Zr2CuGeSi3 (Cmcm), (021) surface
functional: DFT-r2SCAN
work function: 4.6 eV

LaB2C (R-3m)
functional: DFT-r2SCAN
volume: 13 Å³/atom

defect chalcopyrite zinc indium telluride, (100) surface plane
functional: r²SCAN+rVV10
surface energy: 0.5 J/m2

BiNbO4 (Pnna)
functional: the RPA on formation and cohesion (on r²SCAN's orbitals)
cohesive energy by the RPA: 5.45 eV per atom
formation energy by the RPA: -2.23 eV per atom

NbVO4 (P2_1/c)
functional: r²SCAN+U
density: 5.31 g/cm³
energy above competing phases: 19 meV/atom

BeIn2Te4 (I-4)
functional: r²SCAN+rVV10
bulk modulus: 34 GPa

AuInTe2 (I-42d)
functional: r²SCAN+rVV10
net magnetic moment: 0.0 μB/atom

BaSbO3 (Fm-3m)
functional: DFT-r2SCAN
formation energy: -2.2 eV/atom